PBE+D3(BJ) run on tetragonal CuSnO₂ in P4/nmm finished: formation enthalpy = -0.84 eV/atom
HSE06@PBE run on Sn2LaTaO6 in C2/m finished: calculated Eg^dir = 3.018 eV